{"formula": "W/Nb(2 ML)/Mo(110) (single adatom, pseudomorphic film)", "xc": "r2SCAN+rVV10", "remark": "the added element's arrangement is assumed", "d(ad–Nb), shortest, most stable site [Å]": 2.45, "height above the topmost atom of the clean surface at the most stable adsorption site [Å]": 1.73, "Bader charge at the most stable site [e]": -0.56, "size of the adatom's Hirshfeld spin moment at its lowest-energy binding site [μB]": 0.00}